Simulation summary

orpiment (arsenic trisulfide) (space group P21/c); optB86b-vdW; E_form -0.16 eV/atom [measured: formation enthalpy = -85.8 kJ/mol (α, orpiment, 298.15 K)]
CrO2Pd delafossite; rev-vdW-DF2; E_form -1.49 eV/atom